AsBe2Ge2P3 (C2), Ge-site vanadium by r2SCAN with HSE06 band edges -> emission width at 300 K (electron capture at charge 0) 0.21 eV
BiMgSbSr2 (Cmc2_1), Bi-site vacancy by r2SCAN+rVV10 with HSE06 band edges -> emission width at 300 K (hole capture at charge 0) 0.26 eV
BeLiN (P2_1/c), N-site Si by r2SCAN with HSE06 band edges -> emission width at 300 K (hole capture at charge -1) 0.57 eV
Al3O8Pb2Sm (Pn-3m), Pb-site Tl by r2SCAN with HSE06 band edges (remark: further charges may be stable; The perfect crystal gains by a distortion that a defect or a carrier set off in another calculation, so it is probably unstable at 0 K, and these numbers are for the undistorted form) -> emission width at 300 K (electron capture at charge 0) 0.67 eV